{"compound": "Y3Sc2SiTe5", "space_group": "C2/m", "method": "r2SCAN+SOC", "remark": "doubtful: it includes the strain energy of another functional's geometry", "energy of mixing from Sc5SiTe5 and Y5SiTe5 in the C2/m structure [meV/atom]": 11.90}